Crystal; Space group; Method; Remark; Result; experiment
SrMn4O8; C2/m; r²SCAN; without scattering by spins; "lattice thermal conductivity along the a axis at 300 K from the Boltzmann transport equation with r2SCAN 8.29 W/(m·K); lattice thermal conductivity along the b axis at 300 K (BTE, r2SCAN) 15.10 W/(m·K); c-axis lattice thermal conductivity at 300 K from the Boltzmann transport equation with r2SCAN 6.08 W/(m·K); average LTC at 300 K excluding isotope scattering, from r2SCAN Boltzmann transport calculations 9.44 W/(m·K); LTC in the direction of easiest heat flow at 300 K from the phonon Boltzmann equation at the r2SCAN level 15.10 W/(m·K)"; -
wurtzite AlN; P63mc; r²SCAN; -; "lattice thermal conductivity along the a axis at 300 K from the Boltzmann transport equation with r2SCAN 341.69 W/(m·K); lattice thermal conductivity along the b axis at 300 K (BTE, r2SCAN) 341.69 W/(m·K); c-axis lattice thermal conductivity at 300 K from the Boltzmann transport equation with r2SCAN 308.55 W/(m·K); MFP below which phonons contribute 50% of κ_lat at 300 K (r²SCAN, BTE) 262.0 nm; average LTC at 300 K excluding isotope scattering, from r2SCAN Boltzmann transport calculations 330.96 W/(m·K); four-phonon scattering fraction for heat-carrying modes at 300 K from the Boltzmann transport equation with r2SCAN 2.0 %"; thermal conductivity = 260 W/(m K) (wurtzite), thermal conductivity = 170 W/(m K) (packaging material)
NiVO4; C2/m; r²SCAN; without scattering by electrons or spins; "lattice thermal conductivity along the a axis at 300 K from the Boltzmann transport equation with r2SCAN 9.96 W/(m·K); lattice thermal conductivity along the b axis at 300 K (BTE, r2SCAN) 10.74 W/(m·K); c-axis lattice thermal conductivity at 300 K from the Boltzmann transport equation with r2SCAN 6.24 W/(m·K); average LTC at 300 K excluding isotope scattering, from r2SCAN Boltzmann transport calculations 8.85 W/(m·K); LTC in the direction of easiest heat flow at 300 K from the phonon Boltzmann equation at the r2SCAN level 10.74 W/(m·K)"; -
ordered CdTe0.25S0.75; Pmn21; r2SCAN+rVV10; -; "lattice thermal conductivity along the a axis at 300 K from the Boltzmann transport equation with r2SCAN 3.68 W/(m·K); lattice thermal conductivity along the b axis at 300 K (BTE, r2SCAN) 3.49 W/(m·K); c-axis lattice thermal conductivity at 300 K from the Boltzmann transport equation with r2SCAN 4.24 W/(m·K); MFP below which phonons contribute 50% of κ_lat at 300 K (r²SCAN, BTE) 108.0 nm; average LTC at 300 K excluding isotope scattering, from r2SCAN Boltzmann transport calculations 3.87 W/(m·K); four-phonon scattering fraction for heat-carrying modes at 300 K from the Boltzmann transport equation with r2SCAN 24.4 %"; -